First-principles data

HSE06 hybrid DFT gives In2AlGaSe6 [P1] (+2.25% uniaxial strain along [001], other dimensions held) a calculated bandgap energy of 1.99 eV.
r2SCAN meta-GGA gives tetragonal B1 Cu1 Rh2 Sc1 [P4/mmm, #123] a calculated bandgap energy of 0.00 eV.
DFT (PBEsol) gives orthorhombic Au1 Cu1 Zn2 [Pmmn, #59] (ε_biax = -2.4% in the (001) plane, all other strains zero) (remark: without LO-TO splitting) a highest optical phonon frequency at Γ of 235 1/cm.
mBEEF gives orthorhombic Al2 Cu2 In1 Sc2 Sn1 [Cmmm, #65] (remark: doubtful: it includes the strain energy of another functional's geometry) a ΔHf of -0.37 eV/atom.
DFT (PBEsol) gives orthorhombic Gd3 Si7 [Cmmm, #65] a crystal density of 5.988 g/cm³, a mean NN distance of 2.691 Å, a lattice parameter a of 3.820 Å, a length of lattice vector b of 24.95 Å, a c of 3.889 Å and a ⟨d⟩ from the Si site to its 12 NNs of 3.041 Å.
DFT (PBEsol) gives orthorhombic Bi2 N2 O1 S1 Th4 [C222, #21] ((100)-plane biaxial strain: +0.5%) a volume of 22.8 Å^3/atom.
SOGGA predicts that Zr3Bi2Sb [Cmcm] (-4.5% uniaxial strain along [010]) has an electronic density of states near the Fermi level (within about 0.4 eV) of 0.682 states/eV per atom.
HSE06 hybrid DFT gives monoclinic Co1 Pt1 Se4 [P2/m, #10] a calculated bandgap energy of 0.00 eV.
DFT (PBEsol) predicts that tetragonal Ge1 Pt1 Ti1 [P4/nmm, #129] ((001)-plane biaxial strain: +0.75%) has an electronic density of states near the Fermi level (within about 0.2 eV) of 0.321 states/eV per atom, an E(ε) − E(0) of 1.324 meV atom⁻¹ and an avg. in-plane stress (+ = tension) of 1.624 GPa.
r2SCAN meta-GGA gives K3Ag3SbAs [R3m] (at 1.5 GPa) a median energy of optical excitations of 3.165 eV.
SG4 gives rhombohedral As3 Ga4 In3 Sb4 [R3m, #160] ((0001)-plane biaxial strain: +3.6%) a volume of 29.8 Å^3/atom.
HSE06+D3 gives orthorhombic Al1 In1 S2 Se1 [Cmc2₁, #36] ((010)-plane biaxial strain: +1.5%) a volume of 24.0 Å^3/atom.
SevenNet-l3i5 (machine-learned potential) gives tetragonal Al2 Ta1 Zn1 [I4/mmm, #139] a ΔHf of -0.21 eV/atom.
PET-OMat-S (machine-learned potential) gives tetragonal Al2 Fe1 Ir2 Mn1 Sc2 [P-4m2, #115] a ΔHf of -0.59 eV/atom.
r2SCAN meta-GGA gives cubic perovskite PbVO₃ (at the lattice parameters of BaVO₃) a R(589 nm) of 26.13 %, a refractive index at 589 nm of 3.041, an imaginary refractive index (589 nm) of 0.369, a refractive index at 193 nm of 2.131 and an imaginary refractive index (193 nm) of 1.552.
HSE06 hybrid DFT predicts that orthorhombic Cu1 Fe1 Sn1 [Cmcm, #63] has a magnetic moment of 0.00 μB/atom.